{"compound": "4H-silicon carbide", "space_group": "No. 186", "system": "O_i-P_Si pair, 4H structure, charge state +1, at the silicon site coordinated by 4 C at 1.88 to 1.89 Å and the carbon site coordinated by 4 Si at 1.88 to 1.90 Å", "method": "r2SCAN", "remark": "such values missed their lab check", "initial-state C 1s BE shift vs. pristine bulk (one atom at 2.8 Å from the defect center, lower-valued of 2 distinct environments there) [eV]": 0.38, "initial-state C 1s core-level shift (CLS, binding-energy scale) from pristine bulk for one atom in the shell 2.8 Å from the defect center, higher in value of the shell's 2 site classes [eV]": 1.11, "initial-state shift in Si 2p core-electron binding energy (ΔCEBE) from its perfect-crystal value, for a single atom 2.9 Å from the defect center [eV]": 0.57, "initial-state shift in C 1s core-electron binding energy (ΔCEBE) from its perfect-crystal value, for a single atom 3.0 Å from the defect center [eV]": 0.39, "initial-state shift in Si 2p core-electron binding energy (ΔCEBE) from its perfect-crystal value, for a single atom 3.2 Å from the defect center [eV]": 0.59, "initial-state shift in C 1s core-electron binding energy (ΔCEBE) from its perfect-crystal value, for a single atom 3.5 Å from the defect center [eV]": -0.03}